First-principles data

Crystal & Case & Theory & Remark & ¹⁷O quadrupolar coupling constant C_Q [MHz] \\
\hline
amorphous phase of InGaZnO$_{4}$ (270 K/ps quench) & O atom (bonded to 1 In and 3 Ga; to 1 In and 2 Ga without the defect; 2.65 Å from the defect) at an O vacancy (charge 0; the missing O was bonded to 1 Ga and 2 Zn; nearest metals Ga at 1.5 Å, Zn at 1.7 Å, Zn at 1.9 Å, Ga at 2.7 Å and Ga at 2.7 Å) & HSE06 on r2SCAN geometries & such values missed their lab check; a learned potential made the glass; includes a lasting rearrangement of the glass & 1.78 \\